Calculated properties

scalar-relativistic r2SCAN predicts that an isolated pair of neutral H and Na atoms (lowest electronic state found, classical scattering by the repulsive part of the potential, H striking Na at rest, by laboratory energy) (remark: not checked against measurements) has a nuclear stopping cross section (at 104 eV) of 3.92 eV Å², a nuclear stopping cross section (at 313 eV) of 4.64 eV Å² and a nuclear stopping cross section (at 1044 eV) of 4.41 eV Å². scalar-relativistic Hartree-Fock predicts that a single gas-phase pair of neutral P and Hf atoms (zero of energy at infinitely separated atoms, lowest electronic state obtained) (remark: not checked against measurements; lacks spin-orbit coupling, which matters here) has an interaction energy (0.9 Å apart) of 196.1 eV, an interaction energy (1 Å apart) of 125.2 eV, an interaction energy (1.1 Å apart) of 80.49 eV, an interaction energy (1.2 Å apart) of 52.71 eV, an interaction energy (1.3 Å apart) of 34.91 eV and an interaction energy (1.4 Å apart) of 23.05 eV. scalar-relativistic MP2 gives an isolated pair of neutral As and Pb atoms (lowest electronic state found, head-on collision, by centre-of-mass energy) (remark: not checked against measurements; less sure, as one determinant describes the pair poorly) a distance of closest approach (at 1000 eV) of 0.700 Å. DFT (r2SCAN) gives an O atom (bonded to 1 In and 3 Ga; 2.49 Å from the defect) at interstitial H (charge +1; as a hydroxyl; nearest metals Ga at 2.5 Å, Zn at 2.5 Å, Zn at 2.7 Å, Ga at 2.7 Å and Ga at 2.8 Å) in InGaZnO$_4$ in the amorphous phase (remark: not checked against measurements; a learned potential made the glass; includes a lasting rearrangement of the glass; without the cell's charged background, about 0.2 eV higher per unit of positive charge; with the core hole its sign may differ) an initial-state O 1s binding-energy shift (relative to its element's mean in the defect-free film) of 0.23 eV and an initial-state O 1s binding-energy shift (relative to the same atom without the defect) of 0.49 eV. ωB97M-V without VV10//ωB97X-D3(BJ) predicts that gaseous GeOBr (name: bromooxogermanium) has a dipole moment of 2.72 D. r2SCAN+rVV10//rev-vdW-DF2 predicts that Si2Cl6 adsorbed on Si-terminated C49-TiSi2(021) (axes a < c < b) (remark: the same calculation in rev-vdW-DF2 missed its lab check) has an adsorption energy (negative if bound) of -0.49 eV and a formation energy (against HCl(g), SiH4(g) and H2(g)) of -5.41 eV. HSE06 on r2SCAN geometries gives a Zn atom (bonded to 5 O; 3.59 Å from the defect) at an O vacancy (charge 0; the missing O was bonded to 2 In and 1 Ga; nearest metals In at 1.7 Å, In at 2.3 Å, Ga at 2.4 Å, Ga at 3.1 Å and Zn at 3.5 Å) in amorphous 3:1:2 indium-gallium-zinc oxide (remark: such values missed their lab check; a learned potential made the glass; it may ionize in a larger cell; the sign means little, as η is near 1) a quadrupole coupling C_Q of ⁶⁷Zn of 24.4 MHz. DFT (PBEsol) predicts that defective rutile TiO$_2$ with 2 Ti substituted by W and 1 additional Ti atom removed in a cell of 8 formula units (lowest arrangement found, stress-free, space group C2/m, the ideal rutile cell's axes a ≤ b, single domain at 0 K and fixed strain) (remark: the same calculation in r2SCAN+rVV10 missed its lab check; undoped rutile TiO2 comes out much too soft) has a mean static permittivity of 81.2, a static permittivity along a of 97.8, a static permittivity along b of 97.8 and a static permittivity along c of 48.1. HSE06-D3//r2SCAN+rVV10 predicts that SiH$_2$I$_2$ adsorbed on CH$_3$-terminated Si(111), with one CH$_3$ on each top Si atom (molecular adsorption, coverage 0.87 nm⁻²) (remark: not checked against measurements) has an adsorption energy (negative if bound) of -0.46 eV. a collision-limit estimate on r2SCAN-D4//PBE0-D3(BJ) gives the gas-phase reaction InCl(NH2)2 → In(NH2)2 + Cl (remark: not checked against measurements) a log10 of an upper bound on the high-pressure rate constant in s⁻¹ (200 °C) of -25.8, a log10 of an upper bound on the high-pressure rate constant in s⁻¹ (300 °C) of -18.4 and a log10 of an upper bound on the high-pressure rate constant in s⁻¹ (400 °C) of -13.2. RPBE//rev-vdW-DF2 predicts that the reaction Ru(EtCp)* + H* → Ru* + EtCpH* on Ru/Si-terminated CsCl-type RuSi(110) (EtCpH: 1-ethylcyclopentadiene) (remark: the saddle has no imaginary mode on a rigid slab; close to its periodic image, so may depend on the cell's size; the saddle is only one stage's, and another may be higher; the barrier may be too low, as DFT didn't follow the whole path; DFT didn't follow the whole path) has an activation barrier from the separately adsorbed reactants of 3.17 eV. PBEsol on r2SCAN geometries gives Si on Ti's site at the top of the slip by 1/2[1-10] on (110) in titanium nitride in Fm$\bar{3}$m (remark: not checked against measurements; the reference site may not be converged) a segregation energy (on the site nearest the fault plane, negative if bound) of -0.212 eV. B2GP-PLYP-D3(BJ)//ωB97X-D3(BJ) gives the gas-phase dissociative ionization e⁻ + YCl2(OiPr) → YCl(OiPr) + Cl⁺ + 2 e⁻ (remark: not checked against measurements) a thermochemical threshold energy at 0 K of 18.12 eV. rev-vdW-DF2 gives the surface reaction Ru(CH$_3$CH(CH$_2$)CH$_3$)Cl$_3$(ads) → Ru(CH$_3$C(CH$_2$)CH$_3$)Cl$_3$(ads) + H(ads) on Al-terminated RuAl(100) (remark: this method puts whole depositions too far uphill) a reaction energy (each species adsorbed separately) of 0.01 eV. RPBE gives W on Co's site in fluorite-type CoSi2 in Fm-3m (remark: not checked against measurements) a relaxation volume of 10.9 Å³, a slope of the formation energy with tensile biaxial strain in the (001) plane (minimum over orientations) of -261 meV/%, a slope of the formation energy with tensile biaxial strain in the (001) plane (maximum over orientations) of 0 meV/%, a slope of the formation energy with tensile strain under uniaxial stress along [100] (minimum over orientations) of -80 meV/% and a slope of the formation energy with tensile strain under uniaxial stress along [100] (maximum over orientations) of 80 meV/%. rev-vdW-DF2 gives pyrrole adsorbed on bare NiSi(010), in the setting Pnma, whose b is the shortest axis (coverage 0.89 per nm², intact) (remark: the thin slab distorts; the surface is metastable, as it has a lower form) a shortest bond from adsorbate C to surface Ni of 2.06 Å. r2SCAN+rVV10 predicts that GaN (wurtzite), Y content 16.7% of cation sites ((0001) film, in-plane biaxial strain 0%, a single quasi-random Ga$_{40}$Y$_8$N$_{48}$ configuration) (remark: not checked against measurements) has a lattice constant a of 3.284 Å and a lattice constant c of 5.246 Å. ωB97M-V//r2SCAN+rVV10 predicts that the reaction Mg* + F* + HBr(g) → MgBr* + HF(g) at a top Mg atom (originally bonded to 5 F) on MgF$_2$(110) (lateral cell area of 1.58 nm²) (remark: not checked against measurements; a state may be metastable) has a reaction energy of the ligand's uptake of 0.92 eV. harmonic transition-state theory on RPBE//rev-vdW-DF2 predicts that the elementary step SiI$_3$CH$_2$CHCH$_2$* → CH$_2$CHCH$_2$* + SiI$_3$* on Si-terminated PtSi(011) (b < a < c setting) (remark: a much lower path may exist; only an estimate, as no saddle converged) has a log10 of the forward rate constant in s⁻¹ (200 °C) of 0.0, a log10 of the forward rate constant in s⁻¹ (300 °C) of 2.5, a log10 of the forward rate constant in s⁻¹ (400 °C) of 4.3 and a log10 of the reaction probability per collision from the gas (300 °C) of -13.2. transition-state theory on ωB97M-V//r2SCAN+rVV10 gives the reaction C3H9OSi* + H2O → C3H10OSi + OH* at a full inhibitor layer of methoxytrimethylsilane (bound by SiMe3(OMe) + H* → SiC3H9* + CH4O; 2.5 per nm²) on a-HfO$_2$ with a surface OH coverage of 6.7 per nm² (1.19 nm² supercell, gas pressure 10 Pa) (remark: r2SCAN+rVV10 missed its lab check on layers' densities and losses; one patch of a glass that a learned potential made) a Arrhenius activation energy of the reaction from the adsorbed state (250 °C) of 1.06 eV, a log10 of the rate constant of the reaction from the adsorbed state in s⁻¹ (250 °C) of 2.2, a log10 of the reverse rate constant in s⁻¹ (250 °C) of 9.5, a Arrhenius activation energy of desorption of the gaseous product (250 °C) of 0.56 eV, a log10 of the rate constant of desorption of the gaseous product in s⁻¹ (250 °C) of 11.7 and a log10 of the reaction probability per collision (250 °C) of -5.5. ωB97X-D3(BJ) gives gaseous Li(O2CH)⁻ (doublet, anion of: (formato)lithium) (remark: more diffuse functions might bind the anion more) a zero-point energy of 0.638 eV, a lowest harmonic wavenumber of 226 cm-1 and a highest harmonic wavenumber of 2936 cm-1. r2SCAN + defect scattering theory predicts that a substitutional antimony atom in tantalum in Im$\bar{3}$m has a residual resistivity in the dilute limit of 6.79 μΩ cm per at.%. r2SCAN+rVV10 predicts that the band of the Si-O stretch of OH bonded to Si (mixed with the motion of the slab's own bonds; the higher in wavenumber of 2 such; one mode per cell) at the reacting site before the step O-H* + O-HfCl3* → (O)2HfCl2* + HCl (earlier: HfCl4 binds at O-H and loses Cl as HCl) on OH-terminated amorphous SiO$_2$ (4.1 OH nm⁻²) (lateral cell size 1.5 nm²) (remark: not checked against measurements; one small patch, and a learned potential made the glass) has an infrared intensity (per cell, field normal to the surface) of 6.3 km/mol. ωB97M(2)//PBE0-D3(BJ) gives the gas-phase reaction InH2(SMe) → InH + MeSH (remark: not checked against measurements) a reaction enthalpy at 298 K of 88.6 kJ/mol. optB88-vdW//rev-vdW-DF2 predicts that the reaction CH3* → CH2* + H* on Al-terminated θ-CuAl2(001) precovered with 4.1 CH3 per nm² (simulation cell of 1.46 nm² in the surface plane) (remark: not checked against measurements; the surface itself rearranges) has a reaction energy (each species adsorbed separately) of -0.20 eV. scalar-relativistic r2SCAN predicts that a single gas-phase pair of neutral Ti and Cd atoms (lowest-lying state found, classical elastic scattering, repulsive part of the interaction, vs. relative kinetic energy) (remark: not checked against measurements) has a momentum-transfer cross section (at 100 eV) of 4.29 Å², a momentum-transfer cross section (at 300 eV) of 2.58 Å², a momentum-transfer cross section (at 1000 eV) of 1.39 Å² and a momentum-transfer cross section (at 3000 eV) of 0.718 Å². r2SCAN+rVV10//rev-vdW-DF2 predicts that the dissociation of adsorbed AlH(CH$_3$)Cl into adsorbed Al(CH$_3$)Cl and H on the Al/Co-terminated CoAl(110) surface (remark: the same calculation in rev-vdW-DF2 missed its lab check; the slab's lower magnetic state isn't used) has an activation barrier from the adsorbed reactant of 0.05 eV and an energy of the transition state relative to the gas-phase reactant of -3.00 eV. PBEsol + Boltzmann transport predicts that Al-terminated C2/m CuAl(001) with one adsorbed F atom per cell (cut with its top layer 0.22 Å above the next (Al) layer, termination variant 1, 146 Å² surface cell, cell with β = 125°) (remark: the same calculation in r2SCAN missed its lab check on pure metals; the bare face reconstructs in this cell) has a diffuseness 1 - p of electron scattering (share of drift momentum lost, 0 if specular) of 0.582, an added resistivity times thickness per surface of a thick film (averaged over current directions) of 13.49 μΩ cm nm, an added resistivity times thickness per surface of a thick film (current along [010]) of 9.82 μΩ cm nm, an added resistivity times thickness per surface of a thick film (current along [100]) of 17.14 μΩ cm nm, a diffuse-scattering cross-section per defect of 3.4 Å² and a rise in resistivity times thickness over the clean surface's, scaled to one defect per nm² of 0.80 μΩ cm nm. RPBE//r2SCAN+rVV10 predicts that the reaction Hf* + 4 F* + C2H6(g) → HfF3(C2H5)(g) + HF(g) at the added Hf atom (originally bonded to 6 F) on HfF4(100) with one added HfF4 unit (1.52 nm² cell) (remark: r2SCAN+rVV10 missed its lab check on which materials etch) has an overall reaction energy per atom removed of 2.19 eV. HSE06 ΔSCF on r2SCAN geometries predicts that an O atom (neighbours Ga at 1.84 Å (which has 4 O), Ga at 1.91 Å (3 O), Ga at 1.96 Å (5 O); 3.35 Å from the defect) at an O vacancy holding one H (charge -1; as H on metal; the missing O was bonded to 3 Ga; nearest metals Ga at 1.6 Å, Ga at 1.8 Å, Ga at 2.1 Å, Ga at 3.4 Å and Ga at 3.4 Å) in amorphous Ga-Zn-O with Ga:Zn = 5:1 (remark: not checked against measurements; a learned potential made the glass; metals trap two of the electrons, and in HSE06 such forms are almost never as stable as charge +1; without the cell's charged background, about 0.2 eV higher per unit of positive charge) has a core-level O 1s binding-energy shift (relative to its element's mean in the defect-free film) of -0.23 eV. r2SCAN ΔSCF on r2SCAN+rVV10 geometries gives a C atom (bonded to 3 H and Si; one of 3 alike) of intact adsorbed trimethyl(pyrrolidino)silane on adsorbate-free Ru(0001) (θ = 0.99 nm⁻²) (remark: not checked against measurements) an initial-state part of the C 1s shift (relative to C bonded to 3 H and Si in gaseous SiMe3(NC4H8), after adding the adsorbate-free surface's work function) of 1.93 eV. ωB97M-V//ωB97X-D3(BJ) gives gaseous TiCl(OH)⁻ (anion of: chloro(hydroxo)titanium) a ground-state spin multiplicity of 2.